crystal; system; functional; remark; ¹⁷O quadrupolar coupling constant C_Q [MHz]; η_Q
amorphous In-Ga-Zn-O (In:Ga:Zn = 1:1:2); "O atom (bonded to 1 In, 1 Ga and 2 Zn; to 1 In, 1 Ga and 1 Zn without the defect; 2.98 Å from the defect) at interstitial H (charge -1; as H on metal; nearest metals Ga at 1.6 Å, Zn at 2.1 Å, Zn at 3.0 Å, In at 3.2 Å and Zn at 3.3 Å)"; r2SCAN; "such values missed their lab check; a learned potential made the glass; usually not the lowest form at this charge; includes a lasting rearrangement of the glass"; -3.67; 0.30